one Na atom on free-standing monolayer 1H-WSe2 with a vacancy of one W and three of its Se neighbours (cut from the upper face), where it lands from below
functional: r²SCAN+rVV10
remark: this method missed its lab check
height relative to the layer mid-plane (negative below): -2.74 Å

tetragonal (P4mm) BaTiO3(001) sandwiched between SrO-terminated SrRuO3(001) electrodes under short-circuit conditions, 21 cation planes thick, ending in TiO2, cubic perovskite SrRuO3 strained to fit the film, abrupt single-domain model, at the interface that the polarization points toward
functional: r²SCAN+rVV10
remark: not checked against measurements
area-normalised count of contacts from film titanium to electrode oxygen: 6.4 per nm²
minimum distance between Ti in the film and O in the electrode: 1.83 Å
average Ti(film)–O(electrode) bond length: 1.83 Å
area-normalised count of contacts from film oxygen to electrode strontium: 25.4 per nm²
minimum distance between O in the film and Sr in the electrode: 2.81 Å
average O(film)–Sr(electrode) bond length: 2.81 Å

c-CH2CH2CH2CH2CH2CH2/Mo(110)
functional: rev-vdW-DF2
d_C–C of the adsorbed species: 1.53 Å

gaseous RuMeCl3, name: trichloro(methyl)ruthenium
functional: B2GP-PLYP-D3(BJ)//ωB97X-D3(BJ)
remark: a ground state's spin is unsure
electronic energy difference (triplet minus singlet): 0.13 eV
E_elec(quintet) − E_elec(singlet): 0.59 eV

α-AlF3(01-12), 5c site, reaction Al* + 3 F* + H2(g) → Al vacancy + AlHF2(g) + HF(g) at a top Al atom (originally bonded to 5 F), 1.92 nm² cell
functional: HSE06-D3(BJ)//r²SCAN+rVV10
remark: r2SCAN+rVV10 missed its lab check on which materials etch
overall reaction energy, normalized per atom removed: 6.67 eV

H/Ge(111) at 1 ML coverage (one H atop each surface Ge), band of the bend of GeH bonded to three Ge (2 modes per cell) at the reacting site before the step Ge-H* + HfCl4 → Ge-HfCl3* + HCl, 1.2 nm² cell
functional: rev-vdW-DF2
remark: not checked against measurements
surface-normal component of the infrared intensity per cell: 0.0 km/mol

orthorhombic HfO2(100) film on an amorphous SiO2 substrate, Si atom (bonded to 4 O at 1.58 to 1.62 Å; 6.0 Å from the defect's centre; 3.4 Å into the amorphous SiO2 from the interface) at interstitial O (charge 0; 6.2 Å into the amorphous SiO2 from the interface) in a stack
functional: HSE06 ΔSCF
remark: atoms' shifts narrowly missed their lab check; one small model of the interface; the frozen core made Si's shifts 12% too large in test molecules
ΔE_B(Si 2p) referenced to the average line position inside the a-SiO2 layer without the defect: 0.09 eV

adlayer of atomic Ti on Al-terminated γ-TiAl(110), 1.37 nm² cell
functional: rev-vdW-DF2
Φ(θ = 0.7 nm⁻²): 4.01 eV
average Bader charge per adsorbate at a coverage of 0.7 nm⁻²: 0.50 e
Φ(θ = 17.5 nm⁻²): 3.51 eV
Φ(θ = 19.0 nm⁻²): 3.67 eV
average Bader charge per adsorbate at a coverage of 19.0 nm⁻²: 0.16 e